Simulation summary

Ti3Ni2Rh [P2/m] was studied in DFT-r2SCAN, where its occupation n_3d per Ti atom equals 2.9, its occupied Ti 3d band centre relative to E_F equals -2.35 eV, its occupation n_3d per Ni atom equals 8.8, its occupied Ni 3d band centre relative to E_F equals -2.51 eV, its occupation n_4d per Rh atom equals 8.3 and its occupied Rh 4d band centre relative to E_F equals -3.57 eV.
Within DFT-r2SCAN, Ba2Pd6SbTe [C2/m] is found to have an occupation n_5p per Sb atom of 3.7, an occupied Sb 5p band centre relative to E_F of -3.50 eV, an occupation n_5s per Te atom of 1.7, an occupied Te 5s band centre relative to E_F of -12.64 eV, an occupation n_5p per Te atom of 4.5 and an occupied Te 5p band centre relative to E_F of -4.32 eV.
Within r2SCAN+rVV10, FeZnSb6 [C2/m] is found to have an occupation n_5p per Sb atom of 3.4 and an occupied Sb 5p band centre relative to E_F of -3.17 eV.
C12H11NO3 [P-1] was studied in r2SCAN+rVV10, where its occupation n_2p per N atom equals 3.3 and its centre of gravity of the occupied N 2p states with respect to the top of the valence band equals -5.50 eV.